First-principles data

Ir replacing Ti in LiNbO3-type MgTiO3 (R3c, No. 161) (doped with 25% iridium) was studied in r²SCAN, where its net spin magnetic moment per cell equals 1 Bohr magnetons and its maximum local spin moment equals 0.524 Bohr magnetons. The (010) surface of CdHgSe2 (Cm) (6.5 Å film) was studied in HSE06, where its theoretical Eg equals 1.80 eV. A neutral vacancy on the Al sublattice (next to 8 Al, 2 Nb and 2 V) in NbVAl6 intermetallic (P4/mmm, No. 123) (calculated in a cell of 32 atoms) was studied in r²SCAN, where its mean density of states in a window of roughly ±0.4 eV centred on EF equals 0.411 states/eV per atom. Cl replacing S (site 1 of 3) in wurtz-stannite Ag2CdGeS4 (on 1 of 16 sublattice sites) was studied in r²SCAN, where its lattice parameter along the a axis equals 7.787 Å, its lattice parameter b equals 7.169 Å, its unit-cell parameter c equals 6.686 Å, its ⟨d⟩ from the doped site to its 4 NNs equals 2.732 Å and its volume change per atom equals 1.451 %. Ag3AsS4 (I-42m, No. 121) was studied in PBEsol (remark: doubtful: the gap is so narrow that the bands may be inverted), where its conduction-band effective mass equals 0.06 m₀. Within r²SCAN, a neutral Zn vacancy (site 4 of 4) in HgZn4S4Se (Cm) (30-atom cell, from the pure elements) is found to have an energy of formation of 4.32 eV. Within LDA, Y replacing Ba in barium copper oxide (Ba2CuO3) (Immm, No. 71) (doped with 25% yttrium) is found to have a mean density of states in a window of roughly ±0.4 eV centred on EF of 0.258 states/eV per atom. full-Heusler TiRu2Ge was studied in PBEsol (remark: doubtful), where its mean density of states in a window of roughly ±0.2 eV centred on EF equals 0.045 states/eV per atom. Within PBEsol+DMFT, MnFe2Co3Ni4 (Pmm2) is found to have a max. long-lived d moment (PM state) of 2.170 Bohr magnetons and a max. instantaneous d moment of 2.551 Bohr magnetons. the Fr2VOF5(100) surface (I4mm, No. 107) (slab thickness = 6.3 Å) was studied in PBEsol, where its valence band maximum below the vacuum level equals 7.44 eV. S replacing Cl in TmBi2O4Cl (P4/mmm, No. 123) (on 1 of 4 sublattice sites) was studied in HSE06, where its net spin magnetic moment per cell equals 8.997 Bohr magnetons and its maximum local spin moment equals 2.102 Bohr magnetons. TiCu3 intermetallic (P6_3/mmc, No. 194) was studied in HSE06 (remark: doubtful: it includes the strain energy of another functional's geometry), where its heat of formation equals 0.07 eV/atom. Ge replacing Si (3-fold site) in hafnium nickel silicide (Hf3Ni2Si4) (C2/m, No. 12) (on 1 of 12 sublattice sites) was studied in PET-OMat-S (machine-learned potential), where its substitution energy E_sub equals 0.63 eV. A nanosheet of Bi2SSeI2 (Pm, No. 6) (3-layer stack) was studied in rVV10, where its conduction-band effective mass equals 0.21 m₀. Within PBEsol, the (100) facet of tantalum niobium carbide (TaNb2C3) (P4/nmm, No. 129) (slab thickness = 6.3 Å) is found to have a mean density of states in a window of roughly ±0.2 eV centred on EF of 0.446 states/eV per atom. Within optB88-vdW, Ca3RhCu intermetallic (Pmmn, No. 59) (remark: doubtful: it includes the strain energy of another functional's geometry) is found to have a heat of formation of -0.33 eV/atom. Within Stillinger-Weber (force field), ordered Cd0.6Zn0.4Se0.4Te0.6 (Imm2, No. 44) (remark: without LO-TO splitting) is found to have a highest phonon wavenumber at q = 0 (without LO–TO splitting) of 305 cm-1. Within HSE06, the CaYSe2F(100) surface (P4/nmm, No. 129) (slab thickness = 4.0 Å) is found to have a valence band maximum below the vacuum level of 5.81 eV. tantalum tungsten carbide (Ta6WC7) (C2/m, No. 12) was studied in SevenNet-0 (machine-learned potential), where its average volume per atom equals 11.1 A^3/atom. Within HSE06, a neutral vacancy on the Al sublattice (next to 5 Al, 8 Fe and 1 Ta) in TaFe4Al3 intermetallic (P4/mmm, No. 123) (calculated in a cell of 32 atoms) is found to have a mean density of states in a window of roughly ±0.4 eV centred on EF of 0.374 states/eV per atom, a spin polarisation of the electronic states near the Fermi level of -15.14 % and a maximum local spin moment of 3.004 Bohr magnetons. Within HISS, the (100) facet of CoPd3Ni4 intermetallic (I4/mmm, No. 139) (slab thickness = 5.5 Å) (remark: doubtful: the cells may be in different spin or electronic states, so their differences needn't come from the stated change) is found to have a total magnetic moment per atom of 0.81 μ_B/atom. Within PET-MAD-S 1.6 (machine-learned potential), the (010) facet of zirconium molybdenum germanide (ZrMoGe) (Pnma, No. 62) (slab thickness = 5.3 Å) is found to have a surface energy of 2.45 J m-2. The (010) facet of Au4CuGa2 intermetallic (Pbam, No. 55) (slab thickness = 12.0 Å) was studied in r²SCAN, where its mean density of states in a window of roughly ±0.2 eV centred on EF equals 0.357 states/eV per atom. Within r2SCAN+SOC, YSc3Si6Ge6 (Cm, No. 8) (remark: doubtful: it includes the strain energy of another functional's geometry) is found to have an energy of mixing ΔE_mix (reference states: Y2Si3Ge3 and Sc2Si3Ge3, both in space group C2/m) of 9.595 meV atom⁻¹.